{"compound": "V2MoCr", "space_group": "Fm-3m", "system": "Mn dopant on a Mo site, 1/8 substitution", "method": "PET-OMat-S (machine-learned potential)", "substitution energy E_sub [eV]": -0.34}
{"compound": "In3Ga3PAs5", "space_group": "Pm", "system": "Sn substituting for In (next to 2 As and 2 P), 1 in 6", "method": "DFT (LDA)", "remark": "doubtful: it includes the strain energy of another functional's geometry", "substitution energy E_sub [eV]": 0.96}
{"compound": "rhombohedral graphite (carbon)", "system": "substitutional Li impurity, 1/50 substitution", "method": "DFT-HSE06", "remark": "doubtful: it includes the strain energy of another functional's geometry", "substitution energy E_sub [eV]": 6.90}
{"compound": "BaNiSnGe2", "space_group": "I4mm", "system": "Ag dopant on a Ni site, 1/5 substitution", "method": "PET-OMat-S (machine-learned potential)", "substitution energy E_sub [eV]": 0.24}
{"compound": "MgPt7Sb2P2", "space_group": "C2/m", "system": "Sn dopant on a Sb site, 1/8 substitution", "method": "DFT-PBEsol", "substitution energy E_sub [eV]": -0.01}
{"compound": "CaZnO2", "space_group": "Pnma", "system": "Bi dopant on a Ca site, 1/8 substitution", "method": "SevenNet-0 (machine-learned potential)", "substitution energy E_sub [eV]": 5.15}
{"compound": "zinc metasilicate", "space_group": "Ibam", "system": "Ga dopant on a Si site, 1/12 substitution", "method": "DFT-HSE06", "remark": "doubtful: it includes the strain energy of another functional's geometry", "substitution energy E_sub [eV]": 6.24}
{"compound": "In2AlN2As", "space_group": "Imm2", "system": "Hg dopant on an In site, 1/10 substitution", "method": "r2SCAN+SOC", "substitution energy E_sub [eV]": 2.02}
{"compound": "In8As7Sb", "space_group": "R3", "system": "Se substituting for As (site 2 of 3), 1 in 14", "method": "r2SCAN+SOC", "remark": "doubtful: it includes the strain energy of another functional's geometry", "substitution energy E_sub [eV]": -0.17}
{"compound": "FeIr6Pt", "space_group": "P4/mmm", "system": "Ru substituting for Ir (next to 2 Fe, 8 Ir and 2 Pt), 1 in 24", "method": "DFT-r2SCAN", "remark": "doubtful", "substitution energy E_sub [eV]": 0.02}
{"compound": "Cu3AsS4", "space_group": "P-43m", "system": "Si dopant on a S site, 1/16 substitution", "method": "DFT-HSE06", "substitution energy E_sub [eV]": 2.57}
{"compound": "NiCu3", "space_group": "P4/mmm", "system": "Mn dopant on a Cu site (next to 8 Cu and 4 Ni), 1/24 substitution", "method": "DFT-r2SCAN", "substitution energy E_sub [eV]": -0.45}
{"compound": "RhSi3As2", "space_group": "P1", "system": "Ni dopant on a Rh site (site 1 of 2), 1/6 substitution", "method": "DFT-HSE06", "remark": "doubtful: it includes the strain energy of another functional's geometry", "substitution energy E_sub [eV]": 1.95}
{"compound": "Al6As5Sb", "space_group": "Pmm2", "system": "Zn dopant on an Al site (site 1 of 4), 1/12 substitution", "method": "vdW-DF3-opt1", "remark": "doubtful: it includes the strain energy of another functional's geometry", "substitution energy E_sub [eV]": 1.04}
{"compound": "tetragonal yttrium disilicide", "system": "Gd dopant on an Y site, 1/10 substitution", "method": "rMS-RPBEl", "remark": "doubtful: it includes the strain energy of another functional's geometry", "substitution energy E_sub [eV]": -0.06}
{"compound": "Ti3Ta2NbRu6", "space_group": "Fmm2", "system": "Hf dopant on a Ti site (site 3 of 3), 1/6 substitution", "method": "mBEEF", "remark": "doubtful: it includes the strain energy of another functional's geometry", "substitution energy E_sub [eV]": 0.11}
{"compound": "Mg2Si", "space_group": "Fm-3m", "system": "Se substituting for Si, 1 in 16", "method": "MACE-MPA-0 (machine-learned potential)", "substitution energy E_sub [eV]": -1.50}
{"compound": "tantalum arsenide", "space_group": "I41md", "system": "Ag dopant on a Ta site, 1/18 substitution", "method": "DFT-HSE06", "remark": "doubtful: it includes the strain energy of another functional's geometry", "substitution energy E_sub [eV]": 3.92}
{"compound": "PdAgTl2Cl6", "space_group": "Fm-3m", "system": "Pb dopant on a Tl site, 1/8 substitution", "method": "r2SCAN+rVV10", "remark": "doubtful", "substitution energy E_sub [eV]": 0.00}
{"compound": "AcCN2F", "space_group": "P21/m", "system": "Ge dopant on a C site, 1/6 substitution", "method": "DFT-PBEsol", "substitution energy E_sub [eV]": 3.13}
{"compound": "CaPd2PAs", "space_group": "I4mm", "system": "Sn dopant on an As site, 1/9 substitution", "method": "MS1", "remark": "doubtful: it includes the strain energy of another functional's geometry", "substitution energy E_sub [eV]": 0.31}
{"compound": "Y6AuAg5", "space_group": "P2/m", "system": "La dopant on an Y site (14-fold site), 1/12 substitution", "method": "DFT-r2SCAN", "substitution energy E_sub [eV]": 0.28}
{"compound": "YAg2Al", "space_group": "Fm-3m", "system": "Au dopant on an Ag site, 1/32 substitution", "method": "DFT-PBEsol", "substitution energy E_sub [eV]": -0.81}
{"compound": "MgCd3Te4", "space_group": "Pmm2", "system": "Mn substituting for Cd (site 1 of 2), 1 in 12", "method": "MACE-MPA-0+D3(BJ) (machine-learned potential)", "substitution energy E_sub [eV]": 0.52}
{"compound": "La2Sn2O7", "space_group": "Fd-3m", "system": "Si substituting for O (next to 2 Sn), 1 in 28", "method": "DFT-PBEsol", "substitution energy E_sub [eV]": 8.66}
{"compound": "Ti2Ni", "space_group": "Fd-3m", "system": "Pd dopant on a Ni site, 1/8 substitution", "method": "MS1", "remark": "doubtful: it includes the strain energy of another functional's geometry", "substitution energy E_sub [eV]": -0.46}
{"compound": "ScZr9In2", "space_group": "P4/mmm", "system": "Sn dopant on an In site, 1/4 substitution", "method": "DFT-r2SCAN", "substitution energy E_sub [eV]": -0.43}
{"compound": "Ti2MoAl5", "space_group": "P4/mmm", "system": "Nb substituting for Ti (site 2 of 2), 1 in 8", "method": "MACE-MPA-0 (machine-learned potential)", "substitution energy E_sub [eV]": 0.40}
{"compound": "aluminum nitride", "space_group": "R3m", "system": "P dopant on a N site (site 2 of 5), 1/35 substitution", "method": "DFT-HSE06", "substitution energy E_sub [eV]": 4.09}
{"compound": "VNiP", "space_group": "P-62m", "system": "Fe dopant on a Ni site, 1/9 substitution", "method": "DFT-r2SCAN", "substitution energy E_sub [eV]": 0.50}
{"compound": "Y2Sc3In2N7", "space_group": "R3m", "system": "As dopant on a N site (site 3 of 7), 1/21 substitution", "method": "optB88-vdW", "remark": "doubtful: it includes the strain energy of another functional's geometry", "substitution energy E_sub [eV]": 3.99}
{"compound": "magnesium tetraboride", "space_group": "Pnma", "system": "Ag dopant on a Mg site, 1/8 substitution", "method": "TM", "remark": "doubtful: it includes the strain energy of another functional's geometry", "substitution energy E_sub [eV]": 2.18}